## bare Mo(110) vs. amorphous Si3N4 (4.3 nm⁻² NH2, 4.3 nm⁻² NH), initial uptake of Mo(CO)6 after the inhibitor butanoic acid (100 Pa; a full layer wherever it stays), precursor gas at 10 Pa
transition-state theory on r2SCAN+rVV10 (no better than guessing on published processes) results
remark: this method missed its lab check on sticking probabilities; first steps on ideal surfaces, not a film's selectivity; one patch of a glass that a learned potential made; the slab has a lower form; this approach missed its lab check on selectivity; uptake on Mo(110) is rough
log10 of the relative uptake rate on Mo(110) versus Si3N4 at 150 °C: -4.8
log10 of the relative uptake rate on Mo(110) versus Si3N4 at 250 °C: -4.5